Calculated properties

compound  system  functional  remark  result
the reaction Al(iPr-amd)Cl2* → AlCl2* + iPr-amd* on Al/Cu-terminated θ-CuAl2(101)  iPr-amd: N,N'-diisopropylacetamidinate  optB88-vdW//rev-vdW-DF2  this method puts whole depositions too far uphill  reaction energy (each species adsorbed separately) 0.27 eV
amorphous HfSiO4  reaction Hf-O + H2S → Hf-SH + H-O of one molecule with one Hf-O bond, at one 2.09 Å bond picked for a low transition state, with the attacked Hf bonded to 6 O, and the leaving O to 3 Hf at angles of 97° and 151° to the bond  rev-vdW-DF2 on r2SCAN+rVV10 geometries  the same calculation in r2SCAN+rVV10 missed its lab check on reaction energies; a learned potential made the glass; other bonds change too; the search is unsure in glasses with a metal; the attacked bond doesn't fully break  reaction energy (from the free gas and the empty glass, negative if favourable) -0.15 eV
reaction Al(N(CH3)2)(dmap)* → Al(dmap)* + N(CH3)2* on Al-terminated Ni2Al3(10-11)  dmap: 1-dimethylamino-2-propoxide  RPBE//rev-vdW-DF2  this method puts whole depositions too far uphill  reaction energy (each species adsorbed separately) -0.22 eV
the reaction CH2OH* → CH2* + OH* on Al/Ru-terminated RuAl(110)  -  optB88-vdW//rev-vdW-DF2  not checked against measurements  reaction energy (each species adsorbed separately) -1.12 eV